With rev-vdW-DF2, we obtain for substitutional Mo at a lattice site 0.7 Å below the stepped Rh(211) surface (remark: this method missed its lab check on pure metals) an E_sub (Mo replacing Rh, solid Mo and Rh as references) of -0.74 eV and an energy of segregation from the corresponding site 4.5 Å deep to this site (negative if favorable) of 0.12 eV.
Calculations on the aqueous cleavage of the Si-O bond of Si(OH)3-OAl(OH)3⁻ (a cluster model of a silicate of Al) by acid hydrolysis with H3O⁺ (3 additional explicit water molecules, 1 M etchant, associative mechanism) with r²SCAN-D4/SMD//B3LYP-D4 (remark: this method missed its lab check; in ωB97M-V/SMD it lies below a neighboring minimum, so is no barrier from that side; includes the metal's uptake of water; the metal may hold too few waters; forms with a further bridge, which can be much lower, were left out) yield a Gibbs free energy of the first transition state (Si-O bond formation and H transfer) relative to the separated reactants at 25 °C of 37.4 kJ mol⁻¹ and a Gibbs free energy of TS3 (Si-O bond cleavage and H transfer) relative to the separated reactants at 25 °C of 37.1 kJ mol⁻¹.
Calculations on the reaction Mn* + 2 Cl* + CO(g) → Mn vacancy + MnCl2(CO)(g) at a top Mn atom (originally bonded to 5 Cl) on MnCl2(10-14) facet (cell area 1.58 nm²) with ωB97M-V//r²SCAN+rVV10 (remark: not checked against measurements) yield an overall reaction energy per removed atom of 2.76 eV.
Calculations on wz-Al0.67Sc0.33N with a cation-site Y concentration of 8.33% ((0001) film, 0% biaxial strain, one Al28Sc16Y4N48 SQS) with r²SCAN+rVV10 yield a mean Born effective charge of nitrogen at right angles to the c axis of -2.83 e and a Z*33(N), mean, with axis 3 along c of -2.97 e.
Calculations on (311) cleavage of cubic CoSi2 (Fm-3m) (fluorite, interlayer spacing at the cut 0.40 Å, complementary Co and Si terminations) with DFT-r2SCAN (remark: not checked against measurements; may be of another magnetic state; r2SCAN probably overstates the clean faces' magnetism) yield a relaxed W_sep (1×1 cell, total for the two surfaces) of 4.38 J m-2, a sum of the unrelaxed surface energies of the two cleavage faces (γ1 + γ2) of 4.85 J m-2, a σ_max of the rigid traction–separation curve of 31.4 GPa, a separation δ at maximum traction of 0.51 Å and a rigid decohesion energy per bond crossing the cleavage plane of 0.64 eV.
Calculations on an N vacancy with added H near the interface of pseudomorphic Al0.25Ga0.75N on GaN(0001) (1.6 Å into the GaN from interface 1, the Ga face, (0001), of GaN against Al0.25Ga0.75N) with DFT-r2SCAN (remark: one site in one model; the passivant doesn't stay bonded at the defect; the same calculation in HSE06 missed its lab check) yield a +2/0 CTL relative to the GaN VBM of 1.68 eV.
With DD-RSH-CAM, we obtain for Ge on Zr's site in ZrO2 (Pca21) a dNN(Ge–O) at q = +2 of 1.81 Å, a displacement of Ge from the lattice site in charge state +2 of 0.36 Å, a dNN(Ge–O) at q = 0 of 1.84 Å, a displacement of Ge from the lattice site in charge state 0 of 0.24 Å, a dNN(Ge–O) at q = -2 of 1.93 Å and a displacement of Ge from the lattice site in charge state -2 of 0.33 Å.
Calculations on the gas-phase dissociation InF3⁻ → InF2 + F⁻ with ωB97M-V//ωB97X-D3(BJ) (remark: not checked against measurements) yield a fragmentation energy at 0 K of 3.49 eV.
With ωB97X-D3(BJ), we obtain for gaseous HfF3(NH3) (name: amminetrifluorohafnium) a zero-point energy of 1.191 eV, a lowest vibrational frequency in the harmonic approximation of 71 1/cm and a highest ν_harm of 3620 1/cm.
Calculations on the elementary step Al(CH3)2ClF* + TiF3* → Ti(CH3)F3* + Al(CH3)ClF* on Al-terminated Al3Ti(110) with optB88-vdW//rev-vdW-DF2 (remark: the same calculation in rev-vdW-DF2 missed its lab check; a lower minimum lies just before the saddle) yield an activation energy Ea (reference: reactants adsorbed separately) of 1.18 eV.
With r²SCAN+rVV10, we obtain for an adsorbed palladium cluster of 5 atoms on clean AlN(10-10) (lowest-energy non-flat-lying structure) a min. d(Pd–Pd), intracluster of 2.53 Å, a nearest-neighbor distance to a surface N atom of 2.18 Å, a Σq_Bader over the cluster atoms of -0.77 e, a sum of the Hirshfeld spin moments of the cluster atoms of 0.1 μB and an energy to detach the cluster from the support with its shape held frozen (positive if bound) of 8.15 eV.
Calculations on one impact of a neutral 8 eV He atom on bare W(100) (incident along the normal, on a line that passes 1.18 Å from W at the top and 1.37 Å from W 1.5 Å below the top, slab at 0 K, depths below the host's highest atom, negative above it) with r²SCAN molecular dynamics (remark: one trajectory, not a mean) yield an instantaneous projectile kinetic energy (t = 0.7 fs) of 7.97 eV, an instantaneous projectile kinetic energy (t = 4 fs) of 7.88 eV, an instantaneous projectile kinetic energy (t = 7.3 fs) of 7.67 eV, an instantaneous projectile kinetic energy (t = 10.8 fs) of 7.00 eV, an instantaneous projectile kinetic energy (t = 14.6 fs) of 4.32 eV and an instantaneous projectile kinetic energy (t = 19.1 fs) of 4.51 eV.
Calculations on an In atom (bonded to 6 O; 3.04 Å from the defect) at interstitial H (charge +1; as a hydroxyl; nearest metals Zn at 2.4 Å, Ga at 2.5 Å, Ga at 2.5 Å, In at 2.6 Å and In at 3.0 Å) in low-density amorphous InGaZnO4 (5.53 g/cm³) with HSE06 on r²SCAN geometries (remark: such values missed their lab check, which had only other elements; a learned potential made the glass) yield a ¹¹⁵In NMR quadrupolar coupling parameter C_Q of 154 MHz.
With transition-state theory on optB88-vdW//r²SCAN+rVV10, we obtain for HfCl4 adsorbed on a full inhibitor layer of acetylacetone (enol) (bound by Hacac + OH* → C5H7O2* + H2O; 3.3 per nm²) on OH-terminated amorphous HfO2 (6.7 OH nm⁻²) (at a gas pressure of 10 Pa, in a 1.19 nm² simulation cell) (remark: not checked against measurements; one patch of a glass that a learned potential made; the adsorbed precursor has a lower state, perhaps behind a barrier; with estimated vibrations) a log10 θeq of the intact molecule at 250 °C, neglecting reactions of -8.8.
Calculations on AlMe3 adsorbed on Mo(110), with half a layer of O in threefold hollows (2×1) (coverage 0.89 per nm², reacted: split into AlC2H6 (on O) and CH3 (on Mo), 1 Al-C bond opened) with vdW-DF2 (remark: not checked against measurements; counts from the monomer, though the vapour can be largely dimers; other products may be lower) yield a reactive chemisorption energy, gas-phase reference (negative = exothermic) of -1.83 eV.
Calculations on the reaction O-H* + MoO2Cl2 → O-MoO2Cl* + HCl at a full inhibitor layer of pyrrole (bound by pyrrole + OH* → C4H4N* + H2O; 2.7 per nm²) on OH-terminated amorphous Al2O3 (7.2 OH nm⁻²) (at a gas pressure of 10 Pa, in a 1.11 nm² simulation cell) with transition-state theory on HSE06-D3(BJ)//r²SCAN+rVV10 (remark: not checked against measurements; one patch of a glass that a learned potential made; the slab has a lower form; with estimated vibrations) yield a log10 of the net rate per site in s⁻¹ at 250 °C, for this reaction in the absence of competing ones of -1.2, a log10 of the net rate per site in s⁻¹ at 400 °C, for this reaction in the absence of competing ones of -1.1 and a log10 of the net rate per site in s⁻¹ at 550 °C, for this reaction in the absence of competing ones of -1.0.